First-principles data

According to LC-ωPBE-D3(BJ)/SMD//B3LYP-D4, the aqueous cleavage of the Ga-O bond of [Ga(OH)3-OSi(OH)3]⁻ (a cluster model of a silicate of Ga) by H2O2 (keeping its O-O bond) (with 3 extra explicit water molecules and 1 M etchant, route where the new group first attaches to the metal) (remark: this method missed its lab check; includes the metal's uptake of water; the metal may hold too few waters; forms with a further bridge, which can be much lower, were left out) has a Gibbs free energy of association of the separated reactants into the reactant complex at 25 °C of 2.3 kJ/mol, a Gibbs free energy difference ΔG at 25 °C of transition state 1 (Ga-O formation accompanied by H transfer) with respect to the sum of the isolated reactants of 59.1 kJ/mol, a G_rel of the 1st intermediate (intact bond, new metal-bound group other than H2O, T = 25 °C, referenced to separated reactants) of 11.3 kJ/mol, a Gibbs free energy of TS2 (2 H transfers) relative to the separated reactants at 25 °C of 67.9 kJ/mol, a relative Gibbs energy ΔG of INT2 (bond uncleaved, incoming non-water group bound to the metal, 25 °C, separated reactants as zero) of 44.2 kJ/mol and a relative Gibbs energy of TS3 (Ga-O scission, 25 °C, separated reactants = 0) of 50.1 kJ/mol.
According to B3LYP-D4/C-PCM with no outer waters, aqueous [Zn(C6H4O2)(OH)(H2O)]⁻ (distorted tetrahedral, singlet, ligand bound by 2 phenolic O; ligand, in any protonation state: catecholate) has a bond length from Zn to the ligand's phenolic O of 1.982 Å, a Zn–O(hydroxo) bond length of 1.901 Å and a Zn–OH2 bond length of 2.148 Å.
According to DFT-r2SCAN, H_{i} migration in WC (tungsten carbide) [#187] (H at the maximum of the energy profile for [001] diffusion, neighboring 1 C) (remark: rough, from a coarse k-mesh) has a V_rel of 1.7 Å³.
At the ωB97M-V//ωB97X-D3(BJ) level, the gas-phase oxygen atom transfer reaction RuO4 + CO → RuO3 + CO2 (remark: spin-contaminated) shows an Eckart tunnelling correction κ for the highest-energy TS at 100 °C of 1.6, an Eckart tunnelling correction κ for the highest-energy TS at 200 °C of 1.3, an Eckart tunnelling correction κ for the highest-energy TS at 300 °C of 1.2 and an Eckart tunnelling correction κ for the highest-energy TS at 400 °C of 1.1.
According to transition-state theory on RPBE with PBEsol's prefactor, a single Cu adatom on Rh(111) under 1.5% of biaxial compression (remark: not checked against measurements) has a surface-diffusion hop rate per path, lowest-barrier direction, 25 °C of 4.6e+10 s⁻¹ and a surface-diffusion hop rate per path, lowest-barrier direction, 100 °C of 9.8e+10 s⁻¹.
According to r2SCAN ΔSCF on r2SCAN+rVV10 geometries, a C atom (bonded to 3 H and Si; one of 6 alike) of intact adsorbed SiMe3(NHSiMe3) on pristine RuAl(110) (adsorbed at an areal density of 1.00/nm²) (remark: not checked against measurements; at best metastable, as a reacted form is lower; the hole is probably overscreened in this small cell; a charge-transfer final state, so the main line may lie higher) has a core-level C 1s binding-energy shift (relative to C bonded to 3 H and Si in gaseous SiMe3(NHSiMe3), after adding the adsorbate-free surface's work function) of 0.11 eV and a final-state (screening) part of the C 1s shift (relative to C bonded to 3 H and Si in gaseous SiMe3(NHSiMe3), after adding the adsorbate-free surface's work function) of -0.94 eV.
At the DFT-r2SCAN level, interstitial H in amorphous In-Ga oxide (In:Ga = 1:1) (180-atom sample no. 3, Fermi level at the conduction band minimum, against ½H2) (remark: a learned potential made the glass; not checked against measurements; includes a lasting rearrangement of the glass) shows a minimum E_form over sites (q = -1, hydroxyl next to 2 trapped electrons) of 0.34 eV.
At the ωB97M-V//ωB97X-D3(BJ) level, the gas-phase dissociation MoO2Cl2(SMe2)⁻ → MoOCl2(SMe2)⁻ + O (remark: not checked against measurements) shows a ΔE_diss(0 K) of 6.02 eV.
At the BEEF-vdW on rev-vdW-DF2 geometries level, an ordered monolayer of the alkyne C14H26 (R-C≡CH → RCC* + ½ H2, R = dodecyl) on bare (0001)-oriented cobalt surface (remark: not checked against measurements; a small difference, which magnifies errors) shows a reaction energy per additional molecule as coverage goes from 3.81 to 4.76 nm⁻² (negative if favourable) of -2.3 eV and a reaction energy per additional molecule as coverage goes from 4.76 to 5.44 nm⁻² (negative if favourable) of -0.3 eV.
According to B2GP-PLYP-D3(BJ)//ωB97X-D3(BJ), the gas-phase dissociative electron attachment e⁻ + WOCl4 → WCl4 + O⁻ (remark: not checked against measurements) has a minimum energy thermochemically required for the reaction at 0 K of 5.02 eV.
According to rev-vdW-DF2, adsorbed SiH2OH on Mo(110) (remark: this method missed its lab check; some starts fell apart, so it may be short-lived) has an E_f [H2O(g)/SiH4(g)/H2(g) reference] of -2.87 eV.
According to a collision-limit estimate on r2SCAN-D4//PBE0-D3(BJ), the gas-phase reaction [Cu(triaz)]2 → 2 Cu(triaz) (triaz: 1,3-diisopropyltriazenido) (remark: not checked against measurements; the functionals disagree widely) has an upper-limit estimate of log10(k∞ / s⁻¹) at T = 200 °C of -29.8, an upper-limit estimate of log10(k∞ / s⁻¹) at T = 300 °C of -20.9 and an upper-limit estimate of log10(k∞ / s⁻¹) at T = 400 °C of -14.6.
At the CCSD(T)//ωB97X-D3(BJ) level, the gas-phase dissociation TiCl(NH2)3 → TiCl(NH2)2 + NH2 (remark: not checked against measurements; some of this molecule's thresholds have a large triples correction) shows a bond dissociation energy D_0 of 3.73 eV.
According to B2GP-PLYP-D3(BJ)//ωB97X-D3(BJ), the gas-phase dissociative electron attachment e⁻ + SiF2(NHMe) → SiF2 + NHMe⁻ (remark: not checked against measurements) has a minimum energy thermochemically required for the reaction at 0 K of 1.97 eV.
At the DFT (LDA) level, polar orthorhombic (Pca21) HfO2 with Al on 6.25% of the cation sites and compensating vacancies on 1.56% of the O sites ((001) film with εxx = εyy = 0% in the film plane, one Hf30Al2O63 SQS supercell, homogeneous reversal via space group Pbcm, O atoms traversing the cation planes) (remark: not checked against measurements) shows a polarization switching barrier of 151.5 meV per formula unit, a reaction energy of polarization switching, E_final − E_initial, without dopant rearrangement of 12.7 meV per formula unit and a ½ΔP on switching, c-axis component of 70.6 μC/cm².
According to harmonic transition-state theory on RPBE//rev-vdW-DF2, the elementary step SiClF3* + * → SiF3* + Cl* on TaSi2(10-12) with Si termination (remark: the reactant is unbound in this method, so this means little) has a log10(kf/s⁻¹) at 200 °C of 4.2, a log10(kf/s⁻¹) at 300 °C of 5.6 and a log10(kf/s⁻¹) at 400 °C of 6.5.